Calculated properties

* Bi2Pt2O7 (bismuth platinate) (Fd-3m), (110) surface: r2SCAN meta-GGA ionization potential 5.0 eV
* chalcopyrite silver indium telluride: r2SCAN+rVV10 shear modulus 14 GPa, Young's modulus 37 GPa
* LaAlN2 (I-42d): HSE06 hybrid DFT computed band gap 3.2 eV
* Bi15TcO8Se16 (P4mm): r2SCAN+rVV10 (remark: the magnetic order is undecided) magnetic moment 0.1 μB/atom
* Cd2SiO4 (cadmium orthosilicate) (R-3), (11-20) surface: r2SCAN+rVV10 ionization potential 7.1 eV
* half-Heusler titanium cobalt antimonide: r2SCAN+rVV10 density 7.64 g/cm³, energy above competing phases -284 meV/atom, cohesive energy 4.90 eV/atom
* MnAlSi (I4mm), neutral silicon vacancy defect: r2SCAN meta-GGA energy of a vacancy of the most electronegative element 2.70 eV, change of the net moment by a vacancy 4 μB
* AgNiAlCl6 (R3): r2SCAN meta-GGA density 3.31 g/cm³, energy above competing phases 47 meV/atom, cohesive energy 3.35 eV/atom
* KBaMgMn2As3 (P4/nmm): r2SCAN+rVV10 shear modulus 25 GPa, Young's modulus 62 GPa
* CaMg2AsP (P3m1): r2SCAN meta-GGA density 2.89 g/cm³, energy above competing phases 4 meV/atom, cohesive energy 3.49 eV/atom
* Cu2Zn2Ge3I12 (P-1): DD-r2SCANH with spin-orbit coupling computed band gap 2.8 eV
* Si6P2S9 (C2): the study of doping limits (r2SCAN, against HSE06's band edges) p-type doping limit above the valence-band top 0.74 eV, n-type doping limit below the conduction-band bottom 0.35 eV
* Sr3In (Pnma), (010) surface: r2SCAN meta-GGA (remark: on (010), next to Sr) transition-state energy for splitting N2 in r2SCAN -0.28 eV
* PtCOI2 (C2/c), carbon-site boron: r2SCAN+rVV10, against HSE06's band edges defect's deepest level, from the nearer band edge 0.92 eV, dopant acceptor level above the valence-band top 0.92 eV
* Li2HgSiSe4 (P2_1): HSE06 hybrid DFT computed least direct gap 2.78 eV, computed band gap with spin-orbit coupling 2.68 eV
* CuSbTe (C2/m): vdW-DF3-opt2 volume 28 Å³/atom